First-principles data

We ran MS2 on Al5CuTi2 (space group #65) (remark: doubtful: it includes the strain energy of another functional's geometry) and found that its formation energy is -0.4 eV/atom.
We ran vdW-DF3-opt1 on AlBr5ClRb (space group #1) and found that its formation energy is -1.4 eV/atom.
When Na2ZnSiS4 (space group I-4) is calculated with SCAN+rVV10, the formation energy is -1.2 eV/atom.
We ran r2SCAN-L on CdHg2MgSeTe3 (space group #8) and found that its formation energy is -0.5 eV/atom.
When AlAsGaSb (space group #26) is calculated with DFT (PBEsol), the formation energy is -0.2 eV/atom.
We ran SCAN+rVV10 on OVZr3 (space group #221) and found that its formation energy is -1.1 eV/atom.
We ran RPA@r2SCAN on FePbRuZr (space group #216) and found that its formation energy is -0.1 eV/atom.
We ran DFT (PBEsol) on As3Ga8P4Sb (space group #156) and found that its formation energy is -0.3 eV/atom.
We ran vdW-DF-cx on Al2RuZr (space group #216) and found that its formation energy is -0.5 eV/atom.
We ran DFT (PBEsol) on Nb3RuTi (space group #160) and found that its formation energy is -0.2 eV/atom.
We ran PET-OMat-S (machine-learned potential) on GeSi4 (space group #12) and found that its formation energy is 0.0 eV/atom.
When Pd3S3Se2W (space group #8) is calculated with r2SCAN meta-GGA, the formation energy is -0.1 eV/atom.
When WCoIrRh (space group I-4m2) is calculated with PET-OMat-S (machine-learned potential), the formation energy is -0.2 eV/atom.
We ran DFT (PBEsol) on CdMg3SeTe3 (space group #156) and found that its formation energy is -0.8 eV/atom.
When CKP (space group #9) is calculated with LAK, the formation energy is 0.4 eV/atom.
When Cs3KLi4O4 (space group #1) is calculated with r2SCAN meta-GGA, the formation energy is -1.4 eV/atom.